First-principles data

CrSiTe3 (R-3), atomically thin sheet, 1-layer slab by rev-vdW-DF2 → conduction band minimum below the vacuum level 4.70 eV
rutile MgF2 (P42/mnm), (110) surface, 16.4 Å film by PBE0 → conduction band minimum below the vacuum level 1.91 eV
ordered GeS0.5Te0.5 (Cm), (0 1 0) face, t_film = 6.0 Å by revPBE → conduction band minimum below the vacuum level 4.01 eV
chalcopyrite-type CuPN2, (1 1 0) face, t_film = 6.2 Å by r2SCAN meta-GGA → conduction band minimum below the vacuum level 3.95 eV
AlP, (110) film, about 8 Å thick, with Sb for the outermost P by DFT (PBE) → conduction band minimum below the vacuum level 4.18 eV
InAuAsCl (Pmn2_1), (1 0 0) face, t_film = 8.1 Å by DFT-LDA → conduction band minimum below the vacuum level 5.23 eV
AlGa3N2P2 (Cm), (0 1 0) face, t_film = 5.3 Å by HSE06@PBE → conduction band minimum below the vacuum level 4.14 eV
ordered Na0.5Li0.5Cl (R-3m), (11-20) face, t_film = 7.5 Å by DFT (PBEsol) → conduction band minimum below the vacuum level 1.76 eV
rock-salt PbTe (Fm-3m), (001) surface, 19.7 Å film by DFT (PBE) → conduction band minimum below the vacuum level 3.64 eV; vs experimental value: PbTe (cubic, Fm-3m): electron affinity 4.6 eV (298 K)
PdTiSi2 (Pmc2_1), (0 1 0) face, t_film = 4.8 Å by WC → conduction band minimum below the vacuum level 4.45 eV
PtHf4S8Se2, atomically thin sheet by RPBE → conduction band minimum below the vacuum level 4.92 eV
PAsO4 (Pnma), sheet, 2 layers by optB88-vdW → conduction band minimum below the vacuum level 4.49 eV